Simulation summary

Compound, Symmetry, System, Method, Result
monoclinic HfO2, P21/c, "Os on Hf's site, charge +2, spin 1, about C1 symmetry", PBEsol on HSE06 geometries, net unpaired spin on all hafnium atoms combined 0.04 electrons; net unpaired spin on all oxygen atoms combined 0.78 electrons; net unpaired spin on all osmium atoms combined 1.18 electrons
HfZrO4, Pc, "Sr on Hf's site next to Ta on Hf's site, polar orthorhombic phase, Hf and Zr in alternate (001) planes, charge -2, spin 1/2, about C1 symmetry", r2SCAN on HSE06 geometries, net unpaired spin on all hafnium atoms combined 0.02 electrons; net unpaired spin on all oxygen atoms combined 0.23 electrons; net unpaired spin on all strontium atoms combined 0.00 electrons; net unpaired spin on all tantalum atoms combined 0.64 electrons; net unpaired spin on all zirconium atoms combined 0.11 electrons